Task: estimate the r²SCAN result for a substitutional antimony impurity at the tellurium site (site 1 of 6) in CdHgZnTe₃ (#1) (1 out of 18) (remark: doubtful: it includes the strain energy of another functional's geometry).
Answer: substitutional energy 1.41 eV

Task: estimate the GGA-PBE result for Sn substituting for Al (site 1 of 2) in GaAl2Sb3 (P3m1) (1 in 8).
Answer: substitutional energy 0.83 eV

Q: What does PET-MAD-S 1.6 (machine-learned potential) give for a substitutional aluminum impurity at the tin site in ordered Sn₀.₁₂₅Si₀.₃₇₅Ge₀.₅ (#38) (-2% (001) epitaxial strain, dopant fraction 1/4)?
A: The substitutional energy is -0.39 eV.

Task: estimate the TPSS result for silver on a lattice site in α-Fe (1 out of 32) (remark: doubtful: it includes the strain energy of another functional's geometry).
Answer: substitutional energy 1.60 eV

Q: What does PET-OMat-S (machine-learned potential) give for Sn substituting for As in Sb3AsSe3 (R3m) (1 in 4)?
A: The substitutional energy is -0.34 eV.

Task: estimate the SevenNet-0 (machine-learned potential) result for a substitutional hydrogen impurity at the nitrogen site (site 1 of 2) in Hf₂CN (#10) (1 out of 6).
Answer: substitutional energy 2.92 eV

Task: estimate the WC result for a substitutional germanium impurity at the aluminum site in BAlN₂ (#115) (1 in every 8, with -1% equibiaxial strain parallel to (001) in the ordered crystal's frame) (remark: doubtful: it includes the strain energy of another functional's geometry).
Answer: substitutional energy 4.36 eV

Task: estimate the r²SCAN result for Si substituting for P (site 3 of 3) in Ga3BP3Sb (Pmm2) (1 in 12).
Answer: substitutional energy 0.58 eV

Q: What does r²SCAN give for a substitutional copper impurity at the cobalt site in MnFe₆Co (#123) (1 out of 4) (remark: doubtful: it includes the strain energy of another functional's geometry)?
A: The substitutional energy is 0.88 eV.

Q: What does SevenNet-l3i5 (machine-learned potential) give for a substitutional bismuth impurity at the chromium site in CrMn₂Te₃ (#2) (1 out of 4) (remark: doubtful: it relaxed to a cell whose proportions differ from the given one's by over 8%)?
A: The substitutional energy is 0.89 eV.

Task: estimate the PBE+D3(BJ) result for a substitutional vanadium impurity at the molybdenum site in ordered W₀.₅Mo₀.₅Se₂ (#187) (-1.2% (0001) epitaxial strain, dopant fraction 1/4).
Answer: substitutional energy 0.14 eV

Q: What does GGA-PBE give for a substitutional zinc impurity at the aluminum site (next to 3 As and 1 P) in ordered AlP₀.₅As₀.₅ (#156) (1 out of 18)?
A: The substitutional energy is 1.27 eV.

Q: What does r²SCAN+rVV10 give for a substitutional cadmium impurity at the zinc site in MgZnSnGeO₆ (#146) (1 out of 4)?
A: The substitutional energy is 0.89 eV.

Task: estimate the MS2 result for a substitutional antimony impurity at the germanium site in GeSSe (#156) (1 out of 9) (remark: doubtful: it includes the strain energy of another functional's geometry).
Answer: substitutional energy 0.21 eV

Task: estimate the GGA-PBE result for a substitutional carbon impurity at the nitrogen site in Sr₂NCl (#166) (+1% (0001) epitaxial strain, dopant fraction 1/7) (remark: doubtful: it includes the strain energy of another functional's geometry).
Answer: substitutional energy 3.66 eV

Task: estimate the PET-OMat-S (machine-learned potential) result for a substitutional lead impurity at the indium site in InGaAl₂O₆ (#8) (1 out of 4).
Answer: substitutional energy 2.84 eV